First-principles data

## clean Si(001)-2×1, band of the Si-C stretch of CH3 bonded to Si (mixed with the wag of SiH2 bonded to C and Si; one mode per cell) at the reacting site after the step SiH3CH3(g) → SiH2CH3* + H* (at the two atoms of one dimer (bare Si and bare Si)), 2.4 nm² cell
r²SCAN+rVV10 results
remark: the product may have lower forms
harmonic frequency ω: 709 1/cm
harmonic freq. (deuterated, H → D): 630 1/cm

## α-cristobalite SiO<sub>2</sub>(101) with a single-silanol density of 4.9 nm⁻², band of the bend of CH bonded to two C and Ru (mixed with the C-C stretch of CH bonded to two C and Ru; wag of CH2 bonded to two C; the 2nd highest in wavenumber of 5 such; one mode per cell) at the reacting site after the step O-H* + Ru(EtCp)(dmpd) → O-Ru(EtCp)* + Hdmpd (dmpd = 2,4-dimethylpentadienyl), simulation cell of 1.6 nm²
GGA-PBEsol results
remark: such values missed their lab check in r2SCAN+rVV10; the product may have lower forms
harmonic frequency ω: 1290 1/cm